First-principles data

| Compound | System | Method | Result |
|---|---|---|---|
| gaseous SiCl2(NHMe2) | name: dichloro(dimethylamine)silicon | ωB97M-V//ωB97X-D3(BJ) | proportion of Si 3p character in the extra electron's orbital at the fragmented anion geometry 88 %; proportion of Cl 3p character in the extra electron's orbital at the fragmented anion geometry 8 %; r<sub>rms</sub> of the excess-electron orbital (fragmented anion) 1.9 Å |
| gaseous SiH2(NCMe) | name: (acetonitrile)dihydridosilicon | ωB97M-V//ωB97X-D3(BJ) | proportion of Si 3p character in the extra electron's orbital at the fragmented anion geometry 98 %; r<sub>rms</sub> of the excess-electron orbital (fragmented anion) 2.0 Å |